1. release of N,N'-dimethylacetamidinate from adsorbed Al(Me-amd)(C<sub>2</sub>H<sub>5</sub>)<sub>2</sub> as Me-amd*, leaving Al(C<sub>2</sub>H<sub>5</sub>)<sub>2</sub>*, on Al/Co-terminated CoAl(110), Me-amd: N,N'-dimethylacetamidinate: RPBE//rev-vdW-DF2 (remark: the top lies below the separated reactants or products) transition-state energy relative to the gas-phase reactant 0.29 eV
2. the reaction Al(CH3CH(CH2)CH3)2(Me-amd)* → Al(CH3CH(CH2)CH3)2* + Me-amd* on Al/Sc-terminated Al3Sc(111), Me-amd: N,N'-dimethylacetamidinate: RPBE//rev-vdW-DF2 transition-state energy relative to the gas-phase reactant 0.89 eV